Calculated properties

crystal; symmetry; case; functional; remark; defect formation enthalpy with the Fermi energy at midgap [eV]
ordered Sc₀.₅Al₀.₅N; Pmc2₁; Zr substituting for Sc, in the growth environment that most promotes this defect; r²SCAN with HSE06 band edges; -; 0.04
As4 Ga2 Mg1 Si1; I-42m; Si vacancy, in the growth environment that most promotes this defect; r²SCAN with HSE06 band edges; further charges may be stable; 2.42
2H-molybdenum ditelluride; -; Ta substituting for Mo, in the growth environment that most promotes this defect; r²SCAN+rVV10 with HSE06 band edges; -; -0.11
Ag1 Se2 Y1; P2₁2₁2₁; As substituting for Se, Wyckoff 4a (0.23, 0.59, 0.73), at the chemical potential limit that most favors the defect; r²SCAN with HSE06 band edges; -; 1.19
dicalcium hexaborate (Ca₂B₆O₁₁); P2₁/c; Si substituting for B, 4e position (0.01, 0.25, 0.99), grown under conditions most conducive to this defect; r²SCAN with HSE06 band edges; -; 0.78
Al2 Ge1 Se1; I-42d; N substituting for Ge, in the growth environment that most promotes this defect; r²SCAN with HSE06 band edges; -; 2.41
B1 O2 Se1 Y1; Cmc2₁; Cr substituting for Y, in the growth environment that most promotes this defect; r²SCAN with HSE06 band edges; further charges may be stable; 1.91
Nb2 O13 Se4; Pc; N substituting for O, Wyckoff 2a (0.18, 0.01, 0.05), at the chemical potential limit that most favors the defect; r²SCAN with HSE06 band edges; -; 3.69
ordered Mg₀.₅Cd₀.₅Te; P-4m2; Al substituting for Mg, in the growth environment that most promotes this defect; r²SCAN+rVV10 with HSE06 band edges; -; -0.01
Ag1 Cd2 Ga1 S4; I-42m; Mg substituting for Ga, in the growth environment that most promotes this defect; r²SCAN with HSE06 band edges; further charges may be stable; 0.56
α-silver gallium oxide; R-3m; N substituting for O, in equilibrium with the competing phases the host would decompose into; r²SCAN with HSE06 band edges; further charges may be stable; 4.52
Al2 C1 S1; P-4m2; Fe substituting for Al, in the growth environment that most promotes this defect; r²SCAN with HSE06 band edges; -; 2.01